Computed values

hybrid DFT (HSE06) run on HfTe, film, in (112̄0) orientation,, thickness ~7 Å, Se replacing the outermost Te atoms finished: calculated min. direct gap = 0.478 eV